Simulation summary

Task: estimate the r²SCAN result for an O atom (bonded to 2 Ga; 2.78 Å from the defect) at an O vacancy holding two H (charge +2; as one H on metal and a hydroxyl; the missing O was bonded to 3 Ga; nearest metals Ga at 1.8 Å, Ga at 1.9 Å, Ga at 2.2 Å, Ga at 3.4 Å and Ga at 3.7 Å) in amorphous oxide of Ga and Zn in the atomic ratio 5:1 (remark: such values missed their lab check; a learned potential made the glass).
Answer: oxygen-17 quadrupolar coupling C_Q -5.43 MHz and asymmetry η_Q of the quadrupole coupling tensor 0.60

Task: estimate the r²SCAN result for an O atom (bonded to 3 Ga; 3.87 Å from the defect) at interstitial H (charge +1; as a hydroxyl; nearest metals Ga at 2.4 Å, Zn at 2.5 Å, Zn at 2.5 Å, Ga at 2.7 Å and Ga at 2.8 Å) in amorphous Ga-Zn oxide (Ga:Zn = 2:1) (remark: such values missed their lab check; a learned potential made the glass).
Answer: oxygen-17 quadrupolar coupling C_Q 4.28 MHz and asymmetry η_Q of the quadrupole coupling tensor 0.56